Computed values

Compound	Space group	System	Functional	Remark	Result
Sr(N3)2	Fddd	-	r²SCAN	-	electronic permittivity by r2SCAN 2.78
As5SSc6	C2/m, monoclinic	-	r²SCAN	-	density 4.67 g/cm³; energy above competing phases -3 meV/atom; cohesive energy 5.16 eV/atom; states at Fermi level 0.18 per eV per atom
β-TaON	P21/c	-	r²SCAN	-	bulk modulus 292 GPa
CeTeO5	C2/c	-	HSE	-	volume 13.9 Å³/atom
AlO6Ta2	P2_1/c, monoclinic	-	r2SCANh	-	calculated band gap 1.23 eV
CuHfS3Tl	Cmcm, orthorhombic	-	HSE	-	calculated least direct gap 1.76 eV
copper tungsten selenide	I-42m, tetragonal	-	vdW-DF-cx	-	volume 23.0 Å³/atom
magnesium carbodiimide	R-3m, rhombohedral	-	r²SCAN	-	bulk modulus 106 GPa
chalcopyrite InGaP2	I-42d	(110) surface	r²SCAN	-	ionization energy 5.49 eV
Bi4La2Zn	P-4m2, tetragonal	-	r²SCAN	-	product of λ and the phonons' mean square energy in r2SCAN 32 meV²; logarithmic mean energy of the phonons that couple in r2SCAN 8.7 meV
HgCd2	I4/mmm	-	GGA-PBEsol	-	bulk modulus 57 GPa
LaRu2Ge2	I4/mmm	-	r2SCAN+rVV10	-	energy of formation -0.74 eV/atom
strontium nickel tungstate	I4/m, tetragonal	temperature: 300	Boltzmann equation in PET-OMat, on a structure that the potential relaxed and DFT didn't	without scattering by spins	mean lattice thermal conductivity at 300 K by the Boltzmann equation in a learned potential 1.95 W/(m K); lattice thermal conductivity in its best direction at 300 K by the Boltzmann equation in a learned potential 2.43 W/(m K); lattice thermal conductivity in its worst direction at 300 K by the Boltzmann equation in a learned potential 1.70 W/(m K); ratio of the best direction's lattice thermal conductivity to the worst's at 300 K by the Boltzmann equation in a learned potential 1.43; mean lattice thermal conductivity with one isotope of each element at 300 K by the Boltzmann equation in a learned potential 1.95 W/(m K); lattice thermal conductivity along a at 300 K by the Boltzmann equation in a learned potential 1.70 W/(m K)
AgI2	C2/m	-	the Boltzmann equation for a metal (r2SCAN, scaled by Ziman's formula, with PBEsol's spin-orbit correction)	-	phonon-limited resistivity at 77 K by Ziman's formula in r2SCAN, with any correction for spin-orbit coupling 17.91 μΩ cm
Ga3RuZr2	Pm, monoclinic	-	r²SCAN	-	energy of formation -0.59 eV/atom
Bi2S4Sr3Te2	R-3m, rhombohedral	-	r2SCAN+rVV10	-	shear modulus 23 GPa; Young's modulus 58 GPa